DFT results

hexagonal Ru (0001)/cubic Fe (111)
functional: r²SCAN+rVV10
work of separation: 4.40 J m-2
shortest interatomic distance across the interface: 2.35 Å
work function difference (Ru minus Fe): 1.37 eV

largely disordered Zn gate electrode on a-Al2O3, interfacial oxygen 4.5 nm⁻²
functional: r2SCAN
remark: a learned potential made the glass
workfunction of the detached gate metal: 4.970 eV

hexagonal TaB2 (10-11)/tetragonal CuGaTe2 (110)
functional: r²SCAN+rVV10
remark: this method failed a lab check: work of separation
work of separation: 1.09 J m-2

AuGa/InGaAs2 (001) interface
functional: r2SCAN
interface energy per unit area: 0.59 J m-2

tetragonal AgInS2 (110) on cubic CuBr (110)
functional: HSE06
remark: not checked against measurements
valence band lineup (AgInS2 measured from CuBr): -0.75 eV
conduction band lineup (AgInS2 measured from CuBr): -1.47 eV

rhombohedral NaYS2 (10-14)/tetragonal LaCuOS (001)
functional: r²SCAN+rVV10
work of separation: 1.39 J m-2
shortest interatomic distance across the interface: 2.25 Å
interfacial dipole energy: -0.53 eV

tetragonal MgGeAs2 (110)/hexagonal CdS (10-10)
functional: r²SCAN+rVV10
work of separation: 0.71 J m-2
shortest interatomic distance across the interface: 2.29 Å
interfacial dipole energy: -0.19 eV

Au3In/4H-SiC (0001) interface
functional: r²SCAN with HSE06 band edges
remark: this method failed its lab check
Schottky barrier to the conduction band: 1.62 eV
Schottky barrier to the valence band: 1.52 eV